{"formula": "ilmenite-type ZnSnO3", "sg": "R-3", "xc": "PBEsol", "remark": "without LO-TO splitting", "highest-frequency Γ mode without LO–TO splitting [cm^-1]": 607}
{"formula": "Tl₂Al₂OSe₃", "sg": "P3m1", "xc": "PBEsol", "remark": "without LO-TO splitting", "highest-frequency Γ mode without LO–TO splitting [cm^-1]": 387}
{"formula": "barium mercury phosphide Ba₂HgP₂", "sg": "I4/mmm", "xc": "BLYP", "remark": "without LO-TO splitting", "highest-frequency Γ mode without LO–TO splitting [cm^-1]": 304}
{"formula": "Ti-Zn-Ga compound Ti₃Zn₂Ga", "sg": "P4/mmm", "case": "biaxially strained by +1.5% in the (001) plane, cell otherwise fixed", "xc": "r2SCAN", "remark": "without LO-TO splitting", "highest-frequency Γ mode without LO–TO splitting [cm^-1]": 246}
{"formula": "LaBN2", "sg": "R-3m", "xc": "PBEsol", "remark": "without LO-TO splitting", "highest-frequency Γ mode without LO–TO splitting [cm^-1]": 1682}
{"formula": "AlGa₃P₂Sb₂", "sg": "P3m1", "xc": "PET-MAD-S 1.6 (machine-learned potential)", "remark": "without LO-TO splitting", "highest-frequency Γ mode without LO–TO splitting [cm^-1]": 384}
{"formula": "ordered Zr₀.₅Hf₀.₅Ir₃", "sg": "P4/mmm", "xc": "PET-MAD-S 1.6 (machine-learned potential)", "remark": "without LO-TO splitting", "highest-frequency Γ mode without LO–TO splitting [cm^-1]": 217}
{"formula": "tin zinc selenide SnZn₃Se₄", "sg": "R3m", "xc": "HSE06", "remark": "without LO-TO splitting", "highest-frequency Γ mode without LO–TO splitting [cm^-1]": 220}
{"formula": "MgBeHg2Te4", "sg": "I-42m", "xc": "PET-OMat-S (machine-learned potential)", "remark": "without LO-TO splitting", "highest-frequency Γ mode without LO–TO splitting [cm^-1]": 402}
{"formula": "chalcopyrite beryllium silicon nitride", "case": "at 10 gigapascals", "xc": "r2SCAN", "remark": "without LO-TO splitting", "highest-frequency Γ mode without LO–TO splitting [cm^-1]": 939}
{"formula": "La-Pt-Zn compound La₂Pt₂Zn", "sg": "Immm", "xc": "SevenNet-0 (machine-learned potential)", "remark": "doubtful: it relaxed to a cell whose proportions differ from the given one's by over 8%; without LO-TO splitting", "highest-frequency Γ mode without LO–TO splitting [cm^-1]": 134}
{"formula": "Sc-Rh-Cu compound ScRh₂Cu", "sg": "P4/mmm", "xc": "HSE06", "remark": "without LO-TO splitting", "highest-frequency Γ mode without LO–TO splitting [cm^-1]": 239}
{"formula": "CdPb₄S₃Se₂", "sg": "I4mm", "case": "under biaxial strain of +0.75% in the (110) plane", "xc": "HSE06", "remark": "without LO-TO splitting", "highest-frequency Γ mode without LO–TO splitting [cm^-1]": 226}
{"formula": "Zn2ScNO2", "sg": "Cmc21", "case": "on the lattice of Zn2GaNO2", "xc": "PBEsol", "remark": "without LO-TO splitting", "highest-frequency Γ mode without LO–TO splitting [cm^-1]": 656}
{"formula": "Fe-Co-Ir compound Fe₂CoIr₆", "sg": "P-31m", "xc": "PET-OMat-S (machine-learned potential)", "remark": "without LO-TO splitting", "highest-frequency Γ mode without LO–TO splitting [cm^-1]": 277}
{"formula": "GeHgSe₂", "sg": "R3m", "case": "lattice parameters set to SnHgSe₂ values", "xc": "r²SCAN+rVV10", "remark": "without LO-TO splitting", "highest-frequency Γ mode without LO–TO splitting [cm^-1]": 206}